At the ωB97M-V/SMD//B3LYP-D4 level, the intermediate in the aqueous oxidation of the Si-Si bond of Si(OH)3-SiH3 (a cluster model of silicon) by H2O2 (4 further explicit waters, etchant at 1 mol/L, multistep oxidation; at this point: adduct) shows a WBI(Si–Si_leaving) of 0.84, an IAO atomic charge at the Si centre of 1.51 e and a q_IAO(leaving Si) of 0.28 e.